PBEsol gives neutral Au on the Sn site (Au_Sn) (site 3 of 3) in AuCu₆Sn₅ (space group P6̄m2) (36 atoms/cell) a near-Fermi-level density of states (DOS, window half-width ≈ 0.4 eV) of 0.366 states/eV per atom.